Calculated properties

r2SCAN+rVV10 on r2SCAN geometries run on aluminum (space group Fm-3m), cleavage through a sheet of Zn on Al sites in the (111) plane, 3.63 Zn atoms/nm² (1 per 4 primitive surface cells), charge-neutral supercell, cleaved between atomic layers 2.30 Å apart (remark: not checked against measurements) finished: ideal work of separation to form two relaxed surfaces = 2.16 J/m2
PBEsol on rescaled r2SCAN geometries run on molybdenum (space group Im-3m), cleavage through a sheet of interstitial H in the (100) plane, H coverage of the plane 10.07 atoms nm⁻² or 1 per primitive 1×1 cell, no net cell charge, cleavage through a 1.58 Å interlayer gap (remark: not checked against measurements; may be of another magnetic state; may depend on the slab's thickness) finished: ideal work of separation to form two relaxed surfaces = 5.28 J/m2
r²SCAN run on NiAl (space group Pm-3m), cleavage on the (111) plane, cut between atomic planes 0.83 Å apart, with Ni outermost on one side and Al on the other (remark: not checked against measurements) finished: relaxed work of separation W_sep in the 1×1 surface cell (both surfaces combined) = 4.51 J/m2, rigid W_sep (both faces together, unrelaxed) = 4.84 J/m2, σ_max of the rigid traction–separation curve = 29.6 GPa, opening displacement at peak traction = 0.6 Å, unrelaxed cleavage energy per broken bond = 0.36 eV
r2SCAN+rVV10 on r2SCAN geometries run on zirconium monocarbide (space group Fm-3m), cleavage on the (111) plane, separated into stepped faces in a 6.66 Å by 6.66 Å, 60° simulation cell (remark: not checked against measurements; may depend on the slab's thickness; r2SCAN probably overstates the clean faces' magnetism) finished: Griffith work of fracture after relaxation (both fracture surfaces together, lowest-energy structure identified by r2SCAN) = 6.27 J/m2
r2SCAN+rVV10 on r2SCAN geometries run on tungsten disilicide (space group I4/mmm), cleavage on the (101) plane, C11b, Si termination on both faces, layer spacing 0.98 Å at the cleavage plane (remark: not checked against measurements) finished: relaxed work of separation W_sep in the 1×1 surface cell (both surfaces combined) = 5.13 J/m2, rigid W_sep (both faces together, unrelaxed) = 5.43 J/m2, σ_max of the rigid traction–separation curve (estimated at the r²SCAN peak position) = 42.6 GPa
RPBE on rescaled r2SCAN geometries run on copper (space group Fm-3m), cleavage through a sheet of Zn on Cu sites in the (111) plane, 4.52 Zn atoms/nm² (1 per 4 primitive surface cells), charge-neutral supercell, cleaved between atomic layers 2.06 Å apart (remark: not checked against measurements) finished: ideal work of separation to form two relaxed surfaces = 2.07 J/m2
RPBE on rescaled r2SCAN geometries run on iron monoaluminide (space group Pm-3m), cleavage on the (100) plane, cut between atomic planes 1.42 Å apart, with Fe outermost on one side and Al on the other, reconstructed in a cell of 2.84 × 5.68 Å (remark: not checked against measurements) finished: Griffith work of fracture after relaxation (both fracture surfaces together, lowest-energy structure identified by r2SCAN) = 4.33 J/m2
r2SCAN+rVV10 on r2SCAN geometries run on NaCl (space group Fm-3m), cleavage on the (211) plane, cut between atomic planes 1.14 Å apart, with Na and Cl outermost on both sides (remark: not checked against measurements) finished: relaxed work of separation W_sep in the 1×1 surface cell (both surfaces combined) = 1.265 J/m2, rigid W_sep (both faces together, unrelaxed) = 1.693 J/m2, σ_max of the rigid traction–separation curve (estimated at the r²SCAN peak position) = 6.67 GPa
r2SCAN+rVV10 on r2SCAN geometries run on magnesia (space group Fm-3m), cleavage on the (100) plane, cleavage across an interplanar gap of 2.10 Å, exposing Mg and O atoms on each side (remark: not checked against measurements) finished: relaxed work of separation W_sep in the 1×1 surface cell (both surfaces combined) = 2.58 J/m2, rigid W_sep (both faces together, unrelaxed) = 2.62 J/m2, σ_max of the rigid traction–separation curve (estimated at the r²SCAN peak position) = 21.0 GPa
r2SCAN+rVV10 on r2SCAN geometries run on metallic rhodium (space group Fm-3m), cleavage on the (110) plane, fracture between adjacent planes of atoms initially 1.34 Å apart (remark: not checked against measurements; r2SCAN probably overstates the clean faces' magnetism) finished: relaxed work of separation W_sep in the 1×1 surface cell (both surfaces combined) = 6.06 J/m2, rigid W_sep (both faces together, unrelaxed) = 6.28 J/m2, σ_max of the rigid traction–separation curve (estimated at the r²SCAN peak position) = 36.2 GPa
r2SCAN+rVV10 on r2SCAN geometries run on rhodium aluminide (space group Pm-3m), cleavage on the (100) plane, cleaved with a step, in-plane cell dimensions 4.21 × 4.21 Å (remark: not checked against measurements; r2SCAN probably overstates the clean faces' magnetism) finished: Griffith work of fracture after relaxation (both fracture surfaces together, lowest-energy structure identified by r2SCAN) = 5.47 J/m2
RPBE on rescaled PBEsol geometries run on iron (space group Im-3m), cleavage through a sheet of Ni on Fe sites in the (110) plane, 4.55 Ni atoms/nm² (1 per 4 primitive surface cells), charge-neutral supercell, cleaved between atomic layers 1.97 Å apart (remark: not checked against measurements) finished: ideal work of separation to form two relaxed surfaces = 4.16 J/m2
PBEsol on rescaled r2SCAN geometries run on Pt (space group Fm-3m), cleavage on the (110) plane, cut between atomic planes 1.39 Å apart (remark: not checked against measurements) finished: relaxed work of separation W_sep in the 1×1 surface cell (both surfaces combined) = 4.62 J/m2, rigid W_sep (both faces together, unrelaxed) = 4.92 J/m2, σ_max of the rigid traction–separation curve (estimated at the r²SCAN peak position) = 30.9 GPa
r2SCAN+rVV10 on r2SCAN geometries run on purple gold (space group Fm-3m), cleavage on the (100) plane, fluorite phase, cleavage between atomic layers spaced by 1.50 Å, one face ending in aluminum and the other in gold (remark: not checked against measurements) finished: relaxed work of separation W_sep in the 1×1 surface cell (both surfaces combined) = 3.72 J/m2, rigid W_sep (both faces together, unrelaxed) = 3.82 J/m2, σ_max of the rigid traction–separation curve (estimated at the r²SCAN peak position) = 21.1 GPa
r²SCAN run on lithium fluoride (space group Fm-3m), cleavage on the (110) plane, cleaved with a step, in-plane cell dimensions 3.99 × 5.64 Å (remark: not checked against measurements) finished: Griffith work of fracture after relaxation (both fracture surfaces together, lowest-energy structure identified by r2SCAN) = 1.437 J/m2
PBEsol on rescaled r2SCAN geometries run on hafnium disilicide (space group Cmcm), cleavage on the (010) plane, C49 structure, axes c < a < b, with a stepped cut in a cell of 3.64 × 7.31 Å (remark: not checked against measurements) finished: Griffith work of fracture after relaxation (both fracture surfaces together, lowest-energy structure identified by r2SCAN) = 3.75 J/m2
RPBE on rescaled r2SCAN geometries run on niobium metal (space group Im-3m), cleavage on the (100) plane, fracture between adjacent planes of atoms initially 1.65 Å apart (remark: not checked against measurements) finished: relaxed work of separation W_sep in the 1×1 surface cell (both surfaces combined) = 4.33 J/m2, rigid W_sep (both faces together, unrelaxed) = 4.73 J/m2, σ_max of the rigid traction–separation curve (estimated at the r²SCAN peak position) = 26.0 GPa
r²SCAN run on carbon (space group Fd-3m), cleavage on the (110) plane, fracture between adjacent planes of atoms initially 1.26 Å apart (remark: not checked against measurements) finished: relaxed work of separation W_sep in the 1×1 surface cell (both surfaces combined) = 11.25 J/m2, rigid W_sep (both faces together, unrelaxed) = 14.06 J/m2, σ_max of the rigid traction–separation curve = 131.1 GPa, opening displacement at peak traction = 0.53 Å, unrelaxed cleavage energy per broken bond = 3.93 eV
r2SCAN+rVV10 on rescaled PBEsol geometries run on cobalt (space group P6₃/mmc), cleavage through a sheet of Mo on Co sites in the (0001) plane, 4.78 Mo atoms/nm² (1 per 4 primitive surface cells), charge-neutral supercell, cleaved between atomic layers 1.98 Å apart (remark: not checked against measurements) finished: ideal work of separation to form two relaxed surfaces = 5.12 J/m2
RPBE on rescaled r2SCAN geometries run on titanium mononitride (space group Fm-3m), cleavage on the (100) plane, cleavage across an interplanar gap of 2.12 Å, exposing Ti and N atoms on each side (remark: not checked against measurements) finished: relaxed work of separation W_sep in the 1×1 surface cell (both surfaces combined) = 2.06 J/m2, rigid W_sep (both faces together, unrelaxed) = 2.71 J/m2, σ_max of the rigid traction–separation curve (estimated at the r²SCAN peak position) = 26.8 GPa
r2SCAN+rVV10 on r2SCAN geometries run on cobalt disilicide (space group Fm-3m), cleavage on the (311) plane, fluorite phase, cleavage between atomic layers spaced by 0.40 Å, one face ending in cobalt and the other in silicon (remark: not checked against measurements; may be of another magnetic state; r2SCAN probably overstates the clean faces' magnetism) finished: relaxed work of separation W_sep in the 1×1 surface cell (both surfaces combined) = 4.83 J/m2, rigid W_sep (both faces together, unrelaxed) = 5.36 J/m2, σ_max of the rigid traction–separation curve (estimated at the r²SCAN peak position) = 32.3 GPa
rev-vdW-DF2 on rescaled r2SCAN+rVV10 geometries run on tungsten diselenide (space group P6₃/mmc), cleavage on the (0001) plane, 2H stacking, split between two selenium planes initially separated by 3.25 Å (remark: not checked against measurements) finished: relaxed work of separation W_sep in the 1×1 surface cell (both surfaces combined) = 0.366 J/m2, rigid W_sep (both faces together, unrelaxed) = 0.366 J/m2, peak traction for rigid separation, estimated at the r2SCAN+rVV10 peak opening = 1.75 GPa
r²SCAN run on ruthenium metal (space group P6₃/mmc), cleavage through a sheet of P on Ru sites in the (0001) plane, 3.95 P atoms/nm² (1 per 4 primitive surface cells), charge-neutral supercell, cleaved between atomic layers 2.13 Å apart (remark: not checked against measurements) finished: ideal work of separation to form two relaxed surfaces = 4.62 J/m2
r2SCAN+rVV10 on r2SCAN geometries run on aluminium oxide (space group R-3c), cleavage on the (10-10) plane, α-Al2O3 structure type, two oxygen-terminated surfaces, bulk layer spacing 1.15 Å at the cut (remark: not checked against measurements; may depend on the slab's thickness) finished: relaxed work of separation W_sep in the 1×1 surface cell (both surfaces combined) = 5.41 J/m2
r²SCAN run on LN (space group R3c), cleavage on the (01-12) plane, isostructural with LiNbO₃, split between atomic planes initially 0.98 Å apart, exposing Li on one face and O on the opposite face (remark: not checked against measurements; may depend on the slab's thickness) finished: relaxed work of separation W_sep in the 1×1 surface cell (both surfaces combined) = 1.80 J/m2, rigid W_sep (both faces together, unrelaxed) = 2.69 J/m2, unrelaxed cleavage energy per broken bond = 0.59 eV
RPBE on rescaled r2SCAN geometries run on niobium(IV) carbide (space group Fm-3m), cleavage on the (110) plane, cleaved with a step, in-plane cell dimensions 4.48 × 6.34 Å (remark: not checked against measurements; may be of another magnetic state; may depend on the slab's thickness) finished: Griffith work of fracture after relaxation (both fracture surfaces together, lowest-energy structure identified by r2SCAN) = 3.89 J/m2
RPBE on rescaled r2SCAN geometries run on tantalum mononitride (space group P-6m2), cleavage on the (10-10) plane, isostructural with WC, split between atomic planes initially 1.70 Å apart, exposing N on one face and Ta on the opposite face (remark: not checked against measurements) finished: relaxed work of separation W_sep in the 1×1 surface cell (both surfaces combined) = 2.94 J/m2, rigid W_sep (both faces together, unrelaxed) = 5.71 J/m2, σ_max of the rigid traction–separation curve (estimated at the r²SCAN peak position) = 55.2 GPa
RPBE run on the fcc Al(111) / about 10 Å of melt-quenched TaN / fcc Al(111) junction, the lowest in energy of 3 small samples, listed from the bottom up, close-packed rows parallel, the two leads twinned (remark: the same calculation in r2SCAN missed its lab check; a learned potential made the glass; the film is partly ordered; the parted faces rebuild) finished: relaxed W_sep, weakest rigid-cut plane = 1.21 J/m2
HSE06 on r2SCAN geometries run on gallia (space group C2/m), cleavage on the (001) plane, β-gallia structure, a > c > b, β = 104°, cleavage between two adjacent oxygen planes separated by 0.71 Å (remark: not checked against measurements; may depend on the slab's thickness) finished: relaxed work of separation W_sep in the 1×1 surface cell (both surfaces combined) = 2.38 J/m2
PBEsol on rescaled r2SCAN geometries run on NiSi (space group Pnma), cleavage on the (001) plane, MnP-type structure, axes b < a < c, cut between atomic planes 0.93 Å apart, with Si outermost on both sides, reconstructed in a cell of 5.11 × 6.69 Å (remark: not checked against measurements) finished: Griffith work of fracture after relaxation (both fracture surfaces together, lowest-energy structure identified by r2SCAN) = 4.07 J/m2
r2SCAN+rVV10 on r2SCAN geometries run on titanium disilicide (space group Fddd), cleavage on the (110) plane, C54 cell with b < a < c, bulk interplanar distance d = 0.72 Å at the cut, Si top layer on both cleavage surfaces (remark: not checked against measurements; r2SCAN probably overstates the clean faces' magnetism) finished: relaxed work of separation W_sep in the 1×1 surface cell (both surfaces combined) = 4.28 J/m2, rigid W_sep (both faces together, unrelaxed) = 5.41 J/m2, σ_max of the rigid traction–separation curve (estimated at the r²SCAN peak position) = 31.9 GPa
HSE06 on r2SCAN geometries run on silicon (space group Fd-3m), cleavage on the (311) plane, fracture between adjacent planes of atoms initially 0.41 Å apart (remark: not checked against measurements) finished: relaxed work of separation W_sep in the 1×1 surface cell (both surfaces combined) = 3.65 J/m2